Calculated properties

When the barium calcium lead fluoride Ba2CaPbF8 (P4/mmm) is calculated with HSE, the calculated minimum direct band gap is 6.54 eV and the calculated band gap with SOC is 5.63 eV.
When Li2ThN2 (P-3) is calculated with r2SCAN+rVV10, the calculated minimum direct band gap is 2.74 eV.
When kieserite-type MgSeO4·H2O is calculated with HSE, the calculated minimum direct band gap is 5.88 eV.
When LiMoSe2 (P-1) is calculated with HSE, the calculated minimum direct band gap is 1.30 eV.
We ran HSE on the strontium lead chloride SrPb2Cl6 (P31m) and found that its calculated minimum direct band gap is 4.11 eV.
When the thallium palladium selenide TlPd2Se3 (R-3m) is calculated with HSE, the calculated minimum direct band gap is 1.01 eV.
We ran HSE on LiGaTeS (Pna21) and found that its calculated minimum direct band gap is 3.03 eV and its calculated band gap with SOC is 2.91 eV.
We ran HSE on the calcium magnesium telluride CaMgTe2 (Pmc21) and found that its calculated minimum direct band gap is 2.16 eV.
We ran HSE on Na2SbAsSe4 (P-1) and found that its calculated minimum direct band gap is 1.46 eV.
We ran HSE on WRbO3F (Cm) and found that its calculated minimum direct band gap is 3.95 eV.
We ran HSE on the cesium magnesium vanadium oxide CsMgVO4 (R3) and found that its calculated minimum direct band gap is 5.55 eV.
When the thallium rhenium oxide TlReO4 (Cmc21) is calculated with HSE, the calculated minimum direct band gap is 4.48 eV.